{"compound": "Ca2CdSb2", "space_group": "Cmc2_1", "method": "r²SCAN", "formation energy [eV/atom]": -1.0}
{"compound": "Th2IBrCl6", "space_group": "C2", "method": "r²SCAN+rVV10", "formation energy [eV/atom]": -2.3}
{"compound": "LiScS2", "space_group": "C2", "method": "r²SCAN", "formation energy [eV/atom]": -2.0}
{"compound": "Ba2LuTaO6 (barium lutetium tantalate)", "space_group": "Fm-3m", "method": "r²SCAN", "formation energy [eV/atom]": -3.5}
{"compound": "CaNiCr2O6", "space_group": "C2/c", "method": "PBE", "formation energy [eV/atom]": -1.9}
{"compound": "SbAsCl5F3", "space_group": "P-1", "method": "r²SCAN+D4", "formation energy [eV/atom]": -1.4}
{"compound": "BaCaAu2Ge2", "space_group": "P-3m1", "system": "spin polarization neglected", "method": "r²SCAN", "formation energy [eV/atom]": -0.7}
{"compound": "TaMoTe4", "space_group": "P-62m", "method": "r²SCAN+rVV10", "formation energy [eV/atom]": -0.3}
{"compound": "Ti6Bi2N", "space_group": "P-3m1", "method": "r²SCAN", "formation energy [eV/atom]": -0.6}
{"compound": "SrCaCuH6", "space_group": "P4/nmm", "method": "PBEsol", "formation energy [eV/atom]": -0.4}
{"compound": "KPO3", "space_group": "Pbcm", "method": "r²SCAN", "formation energy [eV/atom]": -2.4, "measured": "KPO3 (monoclinic, P21/c): formation enthalpy = -1246 kJ/mol, or -2.583 eV/atom"}
{"compound": "CsLuS2", "space_group": "P6_3/mmc", "method": "r²SCAN", "formation energy [eV/atom]": -2.1}
{"compound": "Sr2CoWO6", "space_group": "P21/c", "method": "r²SCAN+U", "formation energy [eV/atom]": -2.6}
{"compound": "Tl2HfF6", "space_group": "Fm-3m", "method": "r²SCAN+U", "formation energy [eV/atom]": -3.1}
{"compound": "TaVCo", "space_group": "Cmcm", "method": "r²SCAN", "formation energy [eV/atom]": -0.2}
{"compound": "Sb2O3 (antimony trioxide)", "space_group": "Ama2", "method": "PBE", "formation energy [eV/atom]": -1.3, "measured": "Sb2O3 (phase not stated): formation enthalpy = -1.43 eV/atom (298 K)"}